- In3Al3N2As4 (P3m1): DFT (LDA) (remark: doubtful: it includes the strain energy of another functional's geometry) ΔE_f -0.24 eV per atom
- tetragonal In₄GaP₂As₃ (I4̄m2): DFT (PBEsol) ΔE_f -0.21 eV per atom
- rhombohedral BSiSbN₄ (R3): DFT (PBEsol) ΔE_f -0.37 eV per atom
- orthorhombic MnAuCsTe₂ (Cmme): r2SCAN+rVV10 (remark: not the ground state) ΔE_f -0.71 eV per atom
- AlSiTe (R-3m): rev-vdW-DF2 ΔE_f -0.26 eV per atom
- CsRb2At3 (P-3m1): rSCAN ΔE_f -1.73 eV per atom
- MgBePb2P4 (I-4): DFT (LDA) ΔE_f -0.03 eV per atom
- orthorhombic AlPt₄Ti (Cmmm): MACE-MPA-0 (machine-learned potential) ΔE_f -0.84 eV per atom
- tetragonal RhLa₂Se (P4/mmm): DFT (PBEsol) ΔE_f -1.22 eV per atom
- hexagonal Sn₃Al₂Ba (P6/mmm): SevenNet-0 (machine-learned potential) ΔE_f -0.25 eV per atom
- RhPtZnSn (Pmmm): DFT (PBEsol) ΔE_f -0.45 eV per atom
- MgMnSe2 (Cm): DFT (r2SCAN) (remark: not the ground state) ΔE_f -1.19 eV per atom
- orthorhombic W₂SiC (Imm2): hybrid DFT (HSE06) ΔE_f 0.31 eV per atom
- hexagonal Ir₆WNb (P6̄m2): DFT (PBEsol) ΔE_f -0.50 eV per atom
- orthorhombic TiZrSi₂ (Amm2): DFT (LDA) (remark: doubtful: it includes the strain energy of another functional's geometry) ΔE_f -0.89 eV per atom
- Rb2NaRhI4Br2 (C2/m): MACE-MPA-0+D3(BJ) (machine-learned potential) ΔE_f -1.31 eV per atom